{"compound": "TiNb2MoN4", "space_group": "P-6m2", "method": "r2SCAN meta-GGA", "density of states within about 0.4 eV of the Fermi energy [states/eV per atom]": 0.445}